formula	system	theory	remark	log10 of the uptake rate on Ru(0001) over that on H-terminated Si3N4 (150 °C)	log10 of the uptake rate on Ru(0001) over that on H-terminated Si3N4 (250 °C)	log10 of the uptake rate on Ru(0001) over that on H-terminated Si3N4 (350 °C)
bare Ru(0001) versus β-Si3N4(0001) with 6.0 Si-H and 6.0 NH per nm²	initial uptake of RuO4 with no inhibitor, precursor at 10 Pa	transition-state theory on r2SCAN+rVV10 (no better than guessing on published processes)	this method missed its lab check on sticking probabilities; first steps on ideal surfaces, not a film's selectivity; this approach missed its lab check on selectivity; uptake on Ru(0001) may be too high	1.4	1.7	1.9